First-principles data

Calculations on SnSb2As (Pmm2) with HSE06 yield a theoretical electronic band gap of 0.00 eV.